First-principles data

Q: What does r²SCAN+rVV10//rev-vdW-DF2 give for the reaction Mo(CH2CHCH2)Cp(CO)2* + H* → Mo(CH2CHCH2)(CO)2* + CpH* on Mo(110) (remark: the same calculation in rev-vdW-DF2 missed its lab check; only an estimate, as no saddle converged)?
A: The barrier height from the separately adsorbed reactants is 3.11 eV.

Q: What does optB88-vdW//rev-vdW-DF2 give for cyclo[C(CH$_{2}$CH$_{2}$)CH(O)CHCHCHCH]* + O* → cyclo[C(CH$_{2}$CH)CH(O)CHCHCHCH]* + OH* on Ru(10$\bar{1}$1) (remark: the same calculation in rev-vdW-DF2 missed its lab check)?
A: The barrier height from the separately adsorbed reactants is 1.31 eV.